Simulation summary

1. low-density non-crystalline InGaZnO$_4$ (mass density 5.24 g/cm³), O atom (bonded to 1 In, 1 Ga and 1 Zn; 2.99 Å from the defect) at an O vacancy (charge +2; the missing O was bonded to 2 In, 1 Ga and 1 Zn; nearest metals Zn at 1.9 Å, Ga at 2.0 Å, In at 2.3 Å, In at 3.1 Å and In at 3.6 Å): HSE06 on r²SCAN geometries (remark: such values missed their lab check; a learned potential made the glass; includes a lasting rearrangement of the glass) ¹⁷O quadrupolar coupling constant C_Q 5.58 MHz